DFT results

When Sr2LaTe3 (space group P-3m1) is calculated with PBEsol, the bulk modulus is 43 GPa.
When ScHfRuCo (space group F-43m) is calculated with PBEsol, the bulk modulus is 172 GPa.
We ran HSE06 on Ta5VCr2 (space group I4/mmm) and found that its bulk modulus is 212 GPa.
We ran PBEsol on Mg4La3Sc (space group P4/mmm) and found that its bulk modulus is 39 GPa.
We ran PBEsol on Pb3S2Se (space group Immm) and found that its bulk modulus is 58 GPa.
We ran r2SCAN on Nb2PdPtGe2 (space group Pmc21) and found that its bulk modulus is 198 GPa.
When RhAgAuZn3 (space group I4/mmm) is calculated with PBEsol, the bulk modulus is 144 GPa.
We ran HSEsol on Y4InSe3 (space group I4/mmm) and found that its bulk modulus is 76 GPa.
We ran PET-OMat-S (machine-learned potential) on CdPbSn2Be2Se6 (space group Pm) and found that its bulk modulus is 28 GPa.
When Sr4AsPClBr (space group P2/m) is calculated with PET-OMAD-S (machine-learned potential), the bulk modulus is 30 GPa.
We ran PET-OMat-S (machine-learned potential) on ZrTiNb2Si8 (space group C222) and found that its bulk modulus is 151 GPa.
We ran PBEsol on Ca2Pd6Si (space group R-3m) and found that its bulk modulus is 123 GPa.
When CsCd2BO3Cl2 (space group R32) is calculated with r2SCAN, the bulk modulus is 25 GPa.
When AsPN2F4 (space group Cm) is calculated with rVV10, the bulk modulus is 17 GPa.
We ran PBEsol on La2Al2PbGe3 (space group P3m1) and found that its bulk modulus is 64 GPa.
When Ba2AlSnAs (space group P21/m) is calculated with PBEsol, the bulk modulus is 28 GPa.
When Y8Ti (space group I4/mmm) is calculated with PBEsol, the bulk modulus is 45 GPa.
We ran r2SCAN on Zr3AlSe (space group Cmcm) and found that its bulk modulus is 110 GPa.
When BaRuP (space group P4/nmm) is calculated with PBEsol, the bulk modulus is 37 GPa.
When Pt4Au (space group C2/m) is calculated with r2SCAN, the bulk modulus is 243 GPa.
When Co5Cu2 (space group Immm) is calculated with EAM (force field), the bulk modulus is 163 GPa.
When TiTaNi2Al2Si2 (space group Pmm2) is calculated with PBEsol, the bulk modulus is 154 GPa.
We ran PET-OMAD-S (machine-learned potential) on Hf2ZnIn (space group P4/mmm) and found that its bulk modulus is 106 GPa.
When TaNb6 (space group I4/mmm) is calculated with PBEsol, the bulk modulus is 186 GPa.
We ran PET-OMAD-S (machine-learned potential) on In5Al2P5Sb2 (space group R3m) and found that its bulk modulus is 60 GPa.
We ran PET-OMAD-S (machine-learned potential) on SbTeSe (space group C2/m) and found that its bulk modulus is 30 GPa.
We ran SevenNet-0 (machine-learned potential) on Bi2AlGaO6 (space group Pcc2) and found that its bulk modulus is 80 GPa.
When La2NiGaSi2 (space group Imm2) is calculated with PBEsol, the bulk modulus is 92 GPa.
When NbRhCoGa (space group F-43m) is calculated with PET-OMat-S (machine-learned potential), the bulk modulus is 186 GPa.
We ran MACE-MPA-0 (machine-learned potential) on Fe2Co3Ni2 (space group C2/m) and found that its bulk modulus is 174 GPa.
We ran PBEsol on Sc6RuIr4 (space group Immm) and found that its bulk modulus is 147 GPa.
We ran r2SCAN on BaHg2Ga3 (space group P6/mmm) and found that its bulk modulus is 46 GPa.